| formula | system | theory | remark | harmonic-oscillator adsorption free energy at 10 Pa, 200 °C [eV] | harmonic-oscillator adsorption free energy at 10 Pa, 300 °C [eV] | harmonic-oscillator adsorption free energy at 10 Pa, 400 °C [eV] |
|---|---|---|---|---|---|---|
| MoOBr adsorbed on Si-terminated hexagonal MoSi2(10-11) | - | RPBE//rev-vdW-DF2 | the same calculation in rev-vdW-DF2 missed its lab check on binding energies | -2.45 | -2.14 | -1.84 |
| PhEt adsorbed on Mo(110) | PhEt: ethylbenzene | RPBE//rev-vdW-DF2 | the same calculation in rev-vdW-DF2 missed its lab check on binding energies | 0.50 | 0.79 | 1.07 |
| AlH(CH3)2 adsorbed on Al/Sc-terminated Al3Sc(111) | - | r²SCAN+rVV10//rev-vdW-DF2 | the same calculation in rev-vdW-DF2 missed its lab check on binding energies; some starts fell apart, so it may be short-lived | -0.49 | -0.22 | 0.04 |
| RhF6 adsorbed on the Al/Rh-terminated RhAl(110) surface | - | r²SCAN+rVV10//rev-vdW-DF2 | the same calculation in rev-vdW-DF2 missed its lab check on binding energies; some starts fell apart, so it may be short-lived | -4.84 | -4.61 | -4.38 |
| AlH2Cl adsorbed on Al/Ir-terminated IrAl(110) | - | optB88-vdW//rev-vdW-DF2 | the same calculation in rev-vdW-DF2 missed its lab check on binding energies; a bond is so stretched that an adsorbate may be little more than its pieces | -2.14 | -1.89 | -1.65 |
| Al(CH3)2Cl/Ni(111) | - | optB88-vdW//rev-vdW-DF2 | the same calculation in rev-vdW-DF2 missed its lab check on binding energies; a bond is so stretched that an adsorbate may be little more than its pieces; a pose with a barely broken bond is lower; some starts fell apart, so it may be short-lived | -0.16 | 0.11 | 0.37 |
| C2H4 on a C54 TiSi2(131) surface terminated by both Si and Ti atoms (indexed with a < b < c) | - | optB88-vdW//rev-vdW-DF2 | the same calculation in rev-vdW-DF2 missed its lab check on binding energies | -0.02 | 0.25 | 0.51 |
| CO/Ir(211) | - | rev-vdW-DF2 | this method missed its lab check on binding energies | -1.31 | -1.08 | -0.85 |
| CH2CHOH/Pt(111) | - | r²SCAN+rVV10//rev-vdW-DF2 | the same calculation in rev-vdW-DF2 missed its lab check on binding energies | -0.49 | -0.22 | 0.04 |
| F atom adsorbed on the Si-terminated NiSi2(111) surface | - | optB88-vdW//rev-vdW-DF2 | the same calculation in rev-vdW-DF2 missed its lab check on binding energies | -4.39 | -4.18 | -3.97 |
| HCl adsorbed on the Si-terminated Mo3Si(110) surface | - | r²SCAN+rVV10//rev-vdW-DF2 | the same calculation in rev-vdW-DF2 missed its lab check on binding energies | 0.67 | 0.87 | 1.06 |
| MoOBr* on the Mo/N-terminated β-Mo2N(001) surface | - | RPBE//rev-vdW-DF2 | the same calculation in rev-vdW-DF2 missed its lab check on binding energies | -2.95 | -2.64 | -2.34 |
| adsorbed cyclo-C(CHCH2)CHCHCHCHCH on the (10-11) surface of ruthenium | - | RPBE//rev-vdW-DF2 | the same calculation in rev-vdW-DF2 missed its lab check on binding energies | -0.25 | 0.07 | 0.38 |
| SiH3N(CH3)2 adsorbed on the Si-terminated CoSi2(111) surface | - | rev-vdW-DF2 | this method missed its lab check on binding energies | 0.41 | 0.69 | 0.97 |
| Al(C2H5)2(dmap) adsorbed on Al-terminated θ-CuAl2(001) | dmap: 1-dimethylamino-2-propoxide | optB88-vdW//rev-vdW-DF2 | the same calculation in rev-vdW-DF2 missed its lab check on binding energies | -0.44 | -0.14 | 0.15 |
| AlHBr2 adsorbed on Al-terminated Al3Ta(110) | - | optB88-vdW//rev-vdW-DF2 | the same calculation in rev-vdW-DF2 missed its lab check on binding energies | -0.95 | -0.68 | -0.42 |